Ni(O2CH)2(g) dissociating to Ni(O2CH)(g) and O2CH(g) by CCSD(T)//ωB97X-D3(BJ) (remark: not checked against measurements; a ground state's spin is unsure) => bond dissociation energy at 0 K 4.35 eV
gas-phase dissociation Cr(CO)4(PMe3) → Cr(CO)4 + PMe3 by ωB97M-V//ωB97X-D3(BJ) (remark: not checked against measurements) => bond dissociation energy at 0 K 1.81 eV
the gas-phase dissociation LaPhCl2 → LaPhCl + Cl by ωB97M-V//ωB97X-D3(BJ) (remark: not checked against measurements) => bond dissociation energy at 0 K 5.42 eV
the gas-phase dissociation CoH(iPr-amd) → CoH + iPr-amd, iPr-amd: N,N'-diisopropylacetamidinato by ωB97M-V//ωB97X-D3(BJ) (remark: not checked against measurements; the double hybrid and the other functionals disagree) => bond dissociation energy at 0 K 3.53 eV
the gas-phase dissociation SbCl2(NiPr2) → SbCl(NiPr2) + Cl by ωB97M-V//ωB97X-D3(BJ) (remark: not checked against measurements) => bond dissociation energy at 0 K 3.52 eV
gas-phase SnF[N(Si(CH3)3)2] → SnF + N(Si(CH3)3)2, hmds: bis(trimethylsilyl)amido by ωB97M-V//ωB97X-D3(BJ) (remark: not checked against measurements) => bond dissociation energy at 0 K 3.57 eV
gas-phase dissociation Sb(tBu)Cl2 → Sb(tBu)Cl + Cl by CCSD(T)//ωB97X-D3(BJ) (remark: not checked against measurements) => bond dissociation energy at 0 K 3.48 eV
the gas-phase dissociation MgH(NEt2) → Mg(NEt2) + H by CCSD(T)//ωB97X-D3(BJ) (remark: not checked against measurements) => bond dissociation energy at 0 K 3.03 eV
gas-phase dissociation MgCp(OSiMe3) → Mg(OSiMe3) + Cp by B2GP-PLYP-D3(BJ)//ωB97X-D3(BJ) (remark: not checked against measurements) => bond dissociation energy at 0 K 3.56 eV
the gas-phase dissociation GeCl3(SMe) → GeCl3 + SMe by CCSD(T)//ωB97X-D3(BJ) (remark: not checked against measurements) => bond dissociation energy at 0 K 3.13 eV
gas-phase dissociation Zr(SiMe3)(OMe)3 → Zr(OMe)3 + SiMe3 by PBE0-D3(BJ)//ωB97X-D3(BJ) (remark: not checked against measurements) => bond dissociation energy at 0 K 2.45 eV
gas-phase dissociation ScEt2(NH2) → ScEt2 + NH2 by ωB97M-V//ωB97X-D3(BJ) (remark: not checked against measurements) => bond dissociation energy at 0 K 4.46 eV
Cr(C2H4)(CO)5(g) dissociating to Cr(C2H4)(CO)4(g) and CO(g) by PBE0-D3(BJ)//ωB97X-D3(BJ) (remark: not checked against measurements) => bond dissociation energy at 0 K 1.47 eV
gas-phase decomplexation of pyridine from TiCl4(py), py: pyridine by ωB97M-V//ωB97X-D3(BJ) (remark: not checked against measurements) => bond dissociation energy at 0 K 0.65 eV
the gas-phase dissociation ZnMe2(NCMe) → ZnMe2 + MeCN, NCMe: acetonitrile by CCSD(T)//ωB97X-D3(BJ) (remark: not checked against measurements) => bond dissociation energy at 0 K 0.22 eV
gas-phase dissociation VCp(OH) → V(OH) + Cp by ωB97M-V//ωB97X-D3(BJ) (remark: not checked against measurements) => bond dissociation energy at 0 K 4.59 eV